First-principles data

We ran r²SCAN on rhombohedral Ir₉Y₂Sr (R-3m) and found that its states at Fermi level with spin-orbit coupling is 0.92 per eV per atom. We ran r²SCAN on Sr2LaAg (P4mm) and found that its states at the Fermi level per eV per atom of its element (Sr 4d) is 0.59, its states at the Fermi level per eV per atom of its element (La 5d) is 1.20, its states at the Fermi level per eV per atom of its element (La 4f) is 0.094 and its states at the Fermi level per eV per atom of its element (Ag 4d) is 0.049. When monoclinic C₁₀H₄O₉Sr₂ (C2/c) is calculated with r²SCAN+rVV10, the mean electron effective mass is 4.60 electron masses. When trigonal RuKRbF₆ (P312) is calculated with r²SCAN, the formation energy is -2.55 eV per atom. When tetragonal VCu₂Se₄ (P-42m) is calculated with r²SCAN+rVV10, the net magnetic moment is 0.00 μB per atom. We ran r²SCAN on hexagonal PdCa₆Ge₂ (P-62m) and found that its nearest neighbours (Ca–Ge) is 3.00 Å and its nearest neighbours (Ca–Pd) is 3.06 Å. We ran r²SCAN on monoclinic Sn₂CoCa₂ (C2/m) and found that its resistivity times mean free path along worst axis is 46.2 ×10⁻¹⁶ Ω m². We ran r²SCAN on Rb2PdH4 (P42/mnm) and found that its hole mass (in the ab plane) is 12 m_e and its hole mass (along c) is 13 m_e. We ran r²SCAN on hexagonal InRhMg₂ (P6₃/mmc) and found that its field gradient Vzz (In) is 26.7 ×10²¹ V/m², its field gradient's asymmetry (In) is 0.00, its quadrupole coupling size (In) is 498 MHz and its highest NQR line (In) is 83.1 MHz. When La2In3Al (Fmmm) is calculated with r²SCAN, the width of hyperbolic range is 0.00 eV and the mean interband ε2 from 800 to 2500 nm is 26. When monoclinic VInCa₂O₆ (P2₁/c) is calculated with r²SCAN+SOC, the valence spin splitting is 0.00 meV, the valence spin splitting coefficient α is 0.00 eV Å, the conduction spin splitting is 0.00 meV and the conduction spin splitting coefficient α is 0.00 eV Å. When orthorhombic RhPd₃O₆ (Cmmm) is calculated with r²SCAN, the resistivity times mean free path along worst axis is 65.9 ×10⁻¹⁶ Ω m². When hexagonal MnLa₆Sb₂ (P-62m) is calculated with r²SCAN+rVV10, the site moments (Mn) is -4.05 μB. When Al2SnSe4 (Cccm) is calculated with r²SCAN+rVV10, the volume is 25.4 Å³ per atom. We ran r²SCAN shifted to the HSE06 gap on GdBe3As3 (R-3) and found that its refractive index at 589 nm (across c) is 4.17 and its refractive index at 589 nm (along c) is 5.03. We ran r²SCAN on the 121Sb Mössbauer spectrum of Ca2Pd3AuSb4 (P-4m2) and found that its mean isomer shift against InSb is 0.14 mm/s. We ran r²SCAN+rVV10 on triclinic C₁₀H₂₀CuN₂O₄ (P1) and found that its electrons per atom (filled shells, C 2p) is 2.7, its band centre from the valence band top (filled shells, C 2p) is -5.29 eV, its electrons per atom (filled shells, O 2p) is 4.7 and its band centre from the valence band top (filled shells, O 2p) is -4.04 eV. When monoclinic Mn₂VTi₆ (C2/m) is calculated with r²SCAN, the largest spin moment within a sphere is 2.90 μB. We ran r²SCAN+U on orthorhombic Co₃O₅F (Pmn2₁) and found that its mean Bader basin volume (Co) is 6.8 Å³, its mean Bader basin volume (O) is 9.8 Å³ and its mean Bader basin volume (F) is 9.6 Å³. When monoclinic ordered Y₃AsTe₁.₅Se₀.₅ (C2/m) is calculated with r²SCAN+rVV10, the formation energy is -1.79 eV per atom. When Y3PdPt2Sn3 (P-62m) is calculated with r²SCAN, the volume is 21.6 Å³ per atom. When trigonal VPbCaCl₆ (P-31c) is calculated with r²SCAN+U+rVV10, the distance to the next valence band of its spin is 0.00 eV. When CaY3Pt4 (I4/mmm) is calculated with r²SCAN, the electrons per atom (filled shells, Y 4d) is 2.1, the band centre from the Fermi level (filled shells, Y 4d) is -3.08 eV, the electrons per atom (filled shells, Pt 5d) is 9.1 and the band centre from the Fermi level (filled shells, Pt 5d) is -3.36 eV. We ran r²SCAN on monoclinic InAgRuLa₂ (P2₁/m) and found that its mean Bader basin volume (La) is 25.0 Å³, its mean Bader basin volume (Ru) is 24.4 Å³, its mean Bader basin volume (Ag) is 30.6 Å³ and its mean Bader basin volume (In) is 26.0 Å³.